Computed values

With LDA, we obtain for a substitutional C impurity at the N site (site 2 of 6) in GaAl5N6 in Cm (on 1 of 18 sublattice sites) (remark: doubtful: it includes the strain energy of another functional's geometry) a substitutional energy of 5.67 eV.